Calculated properties

compound	space group	method	calculated band gap by G0W0, before the exciton [eV]
PbB2Se4	I422	G0W0@r2SCAN, before the exciton	2.98
Ba3SiO5	I4/mcm	G0W0@r2SCAN, before the exciton	5.76